## Bi3 P4 S4 Sb1 (P1, triclinic)
r²SCAN+D3(BJ) results
remark: doubtful: the reference from which the result counts may be unsound
energy of mixing from SbPS and BiPS in the P1 structure: -9.717 meV/atom